crystal, system, theory, remark, mean change on doping in the bond vectors of cation layer 1 (counted from the face near the dopants) [Å], mean change on doping in the bond vectors of cation layer 2 (counted from the face near the dopants) [Å], mean change on doping in the bond vectors of cation layer 3 (counted from the face near the dopants) [Å], mean change on doping in the bond vectors of cation layer 4 (counted from the face near the dopants) [Å], mean change on doping in the bond vectors of cation layer 5 (counted from the face near the dopants) [Å], mean change on doping in the bond vectors of cation layer 6 (counted from the face near the dopants) [Å]
"m-ZrO2 (001) slab in vacuum (P21/c, 6 cation layers)", "(2×1) surface supercell, unpassivated, 2 La_Zr + 1 V_O per 54 Å², dopants in the top cation layer", r2SCAN+rVV10, not checked against measurements; includes a lasting rearrangement of the host, 1.16, 0.30, 0.14, 0.07, 0.04, 0.03